Within DFT (r2SCAN), Fe2Zn (C2/m) is found to have a largest atomic magnetic moment of 2.83 μB, a magnetization of 1.68 T, a Fermi-level spin polarization magnitude of 44 % and a ferromagnetic stabilization energy relative to the lowest competing magnetic order of 4.8 meV per magnetic atom.